First-principles data

## IrO2(100) on top of YScO3(100)
r2SCAN+rVV10 with HSE06 band edges results
remark: this method failed a lab check: a barrier's change between two metals on one substrate
barrier height Φ_Bn: 3.42 eV
barrier height Φ_Bp: 2.88 eV

## SiGe covered by a-La0.9Ti0.1O1.55
r2SCAN with hybrid band edges results
remark: a learned potential made the glass; this method failed its lab check
conduction band offset of the insulator with respect to the semiconductor: 2.375 eV
valence band offset of the semiconductor with respect to the insulator: 1.857 eV

## Au5Sn in contact with ZnO(000-1)
r2SCAN with HSE06 band edges results
remark: this method failed its lab check
barrier height Φ_Bn: 0.14 eV
barrier height Φ_Bp: 2.36 eV

## NiGe in contact with InAlP2(001)
r2SCAN with HSE06 band edges results
remark: this method failed a lab check: a barrier's change between two contacts on one III–V crystal; this method failed a lab check: a barrier's change between two nitrides or other such compounds on Si or Ge
barrier height Φ_Bn: 1.18 eV
barrier height Φ_Bp: 1.05 eV

## Si covered by a-BaO
dielectric-dependent PBE0 results
remark: a learned potential made the glass; this method failed its lab check
calculated energy gap of the insulator: 3.696 eV

## AuAl2(111) contact to ZrNCl monolayer
r2SCAN+rVV10 results
energy per unit area to separate the interface into unrelaxed slabs: 0.351 J/m2
interlayer distance: 2.884 angstrom
contact work function: 4.347 eV
vacuum level with the sheet relative to that without it: 0.353 eV

## LaMg(111) deposited on Hf(0001)
r2SCAN+rVV10 results
work of interfacial separation: 2.35 J/m2
shortest nearest-neighbour distance across the interface: 3.11 angstrom
work function of the film minus that of the substrate: -2.20 eV

## Cl as an interstitial at the interface of NiSi0.5Ge0.5(010) on Si0.5Ge0.5(001), 1.62×10¹⁴ per cm²
DFT-r2SCAN results
remark: a lone dopant may differ; an idealized interface; this method failed its lab check
impurity segregation energy (interface minus bulk Si0.5Ge0.5): -1.63 eV
impurity segregation energy (interface minus bulk NiSi0.5Ge0.5): -2.78 eV
dopant energy in bulk NiSi0.5Ge0.5 relative to bulk Si0.5Ge0.5: 1.15 eV
ΔΦ_Bn (doped − undoped): -0.15 eV

## W_Ti at the C49-TiSi2(010)/Si(001) interface, 0.84×10¹⁴ per cm²
DFT-r2SCAN results
remark: an idealized interface; this method failed its lab check
ΔΦ_Bn (doped − undoped): -0.01 eV

## Ti(0001) deposited on cubic HfO2(110)
r2SCAN+rVV10 results
remark: this method failed a lab check: work of separation
work of interfacial separation: 2.67 J/m2

## NbAs2(10-1) deposited on SnTe(100)
r2SCAN+rVV10 results
shortest nearest-neighbour distance across the interface: 2.78 angstrom
interface dipole Δ: 0.57 eV

## CaSn3 in contact with AlGaAs2(110)
r2SCAN with HSE06 band edges results
remark: this method failed its lab check
barrier height Φ_Bn: 1.19 eV
barrier height Φ_Bp: 0.55 eV